Calculated properties

At the r2SCAN meta-GGA level, tungsten substituting for tantalum in cubic perovskite potassium tantalate (1 of 8 replaced) shows a lattice constant a of 3.982 Å, a mean distance from the doped site to its 6 nearest neighbours of 1.946 Å and a change in volume per atom of -0.597 %. At the HSE06 hybrid DFT level, a neutral In vacancy (site 4 of 5) in In5GaP3As3 in Pmm2 (24-atom cell, from the pure elements) (remark: doubtful: it includes the strain energy of another functional's geometry) shows a formation energy of 4.0 eV. At the DFT-LDA level, the (100) As2Ni8Sn surface in P-1, no. 2 (4.1 Å thin film) (remark: doubtful: it includes the strain energy of another functional's geometry) shows a surface energy of 1.9 J/m². At the r²SCAN+SOC level, the (0001) Cu2Pt3 surface in R-3m, no. 166 (10.8 Å thin film) (remark: doubtful: it includes the strain energy of another functional's geometry) shows a surface energy of 1.1 J/m². According to Stillinger-Weber (force field), S2Te5Zn7 in R3m, no. 160 has an elastic constant C44 of 24.76 GPa and a Poisson's ratio (Hill average) of 0.329. According to MACE-MPA-0 (machine-learned potential), AlC3Ta2Ti2 in P3m1, no. 156 has a bulk modulus of 205 GPa. According to rVV10, a neutral tellurium self-interstitial in Ga8S4SeTe3 in P1, no. 1 (32-site supercell, all Δμ = 0 relative to the elemental phases) has a formation energy of 2.0 eV. At the HSE06 hybrid DFT level, neutral copper at an interstitial site in La2NaTe4Tl in P2/m, no. 10 (32-site supercell, all Δμ = 0 relative to the elemental phases) (remark: doubtful: it includes the strain energy of another functional's geometry) shows a formation energy of 1.3 eV. According to r2SCAN meta-GGA, a substitutional beryllium dopant (site 2 of 2) in germanium-III (1 of 24 replaced) (remark: doubtful: it includes the strain energy of another functional's geometry) has a substitution energy of 2.0 eV. At the SOGGA level, Co2Ge3Ni2Pd2 in Amm2, no. 38 shows a density of states within about 0.4 eV of the Fermi level of 0.859 states/eV per atom, a spin polarisation near the Fermi level of -13.72 % and a largest spin moment on one atom of 0.447 μB. At the r²SCAN+D3(BJ)+SOC level, tin substituting for germanium (site 2 of 7) in Ge7Y4 in P2_1, no. 4 (1 of 28 replaced) (remark: doubtful: it includes the strain energy of another functional's geometry) shows a substitution energy of 0.4 eV. At the GGA-PBEsol level, Li substituting for Cu in ZrCuGaGe in P4/nmm (1 in 8) shows a substitution energy of -0.1 eV.